Computed values

K4 La1 Pt1 Si3 (#59) by r²SCAN -> E_f -0.45 eV atom⁻¹
EuBeF4 (Cmcm) by GGA-PBE -> largest local moment 6.74 μB, volume magnetization μ_0M 0.87 T, energy of the lowest non-ferromagnetic order relative to the ferromagnetic state 0.0 meV per magnetic atom
C2 Mo2 V1 (#166) by r²SCAN -> calculated density 8.04 g cm⁻³, E_compound − E_competing phases 78 meV per atom, cohesive energy (E_coh) 6.48 eV atom⁻¹, electronic density of states at the Fermi level N(E_F) 0.50 per eV per atom
F6 Ga1 K1 Tl2 (#225) by HSE -> computed smallest direct band-gap energy E_g,dir 5.93 eV, calculated density 5.96 g cm⁻³, E_compound − E_competing phases 1 meV per atom
CsNaCrO4 (P63) by r2SCAN+rVV10 -> E_f -2.12 eV atom⁻¹
CdCl2-type NiO2 by r2SCAN+U -> mean sound velocity (Debye average) 1.83 km/s, longitudinal sound velocity along the fastest direction 8.70 km/s, minimum sound velocity over all directions 1.03 km/s, characteristic acoustic impedance of the polycrystalline material 24.4 MRayl, Cahill–Watson–Pohl κ_L,min at T = 300 K 1.13 W/(m·K)
Ca1 O2 (#62) by HSE -> computed smallest direct band-gap energy E_g,dir 5.05 eV
Cs2KYBr6 (Fm-3m) by DD-r2SCANH with spin-orbit coupling -> computed energy gap 7.22 eV
Ca1 I8 Sn3 (#166) by r2SCAN+rVV10 -> magnetization M 0.00 Bohr magnetons per atom
Ca1 Mg1 O2 (#166) by r²SCAN -> calculated density 3.48 g cm⁻³, cohesive energy (E_coh) 5.37 eV atom⁻¹
Cr1 K1 S4 Sn1 (#6) by r²SCAN -> computed energy gap 1.45 eV
Fe1 K1 O6 Pb2 (#6) by r2SCAN+U -> computed energy gap 1.41 eV
K2 Pd1 Te2 (#71) by optB86b-vdW -> magnetization M 0.00 Bohr magnetons per atom
Au1 In1 O2 (#194) by r2SCAN+rVV10 -> magnetization M 0.00 Bohr magnetons per atom
Ca2ErRh2 (Immm) by r²SCAN -> cell volume per atom 23.6 Å^3/atom
F5 Mn1 Ti1 (#2) by r²SCAN -> cell volume per atom 12.8 Å^3/atom
Al1 Au1 Lu1 (#189) by r²SCAN -> magnetization M 0.00 Bohr magnetons per atom
Cu1 Hf1 K1 Te3 (#63) by r²SCAN -> magnetization M 0.00 Bohr magnetons per atom
RbHS (P4/nmm) by r²SCAN -> magnetization M 0.00 Bohr magnetons per atom
Na2 Ni1 Te2 (#12) by r2SCAN+rVV10 -> calculated density 4.54 g cm⁻³, E_compound − E_competing phases 105 meV per atom, cohesive energy (E_coh) 3.08 eV atom⁻¹
YSF (R-3m) by GGA-PBE -> computed energy gap 2.49 eV
B2 Nb1 Ni1 (#62) by r²SCAN -> calculated density 7.52 g cm⁻³, E_compound − E_competing phases -51 meV per atom, cohesive energy (E_coh) 6.54 eV atom⁻¹, electronic density of states at the Fermi level N(E_F) 0.23 per eV per atom
F3 H6 N1 (#44) by r²SCAN -> calculated density 1.50 g cm⁻³, E_compound − E_competing phases 22 meV per atom, cohesive energy (E_coh) 3.39 eV atom⁻¹
Cl7 Cu1 Mo2 (#2) by r²SCAN -> cell volume per atom 23.2 Å^3/atom
La1 Li1 O2 (#156) by HSE -> computed smallest direct band-gap energy E_g,dir 5.73 eV
Ag1 Se2 Y1 (#113) by r2SCAN+rVV10 -> cell volume per atom 24.2 Å^3/atom
Fe2O(SO4)2(OH)·H2O (#1) by r2SCAN+U -> E_f -1.35 eV atom⁻¹
C11 I2 La8 N22 (#12) by r2SCAN+rVV10 -> E_f -1.00 eV atom⁻¹
DyNiGe3 (Cmmm) by r²SCAN -> calculated density 8.22 g cm⁻³, E_compound − E_competing phases -12 meV per atom, electronic density of states at the Fermi level N(E_F) 0.25 per eV per atom
Fe1 Si2 U1 (#11) by r²SCAN -> magnetization M 0.00 Bohr magnetons per atom
Al1 Li1 S2 (#122) by PBE0 -> computed energy gap 5.31 eV
CsTlHfO3 (I4mm) by HSE -> computed energy gap 3.68 eV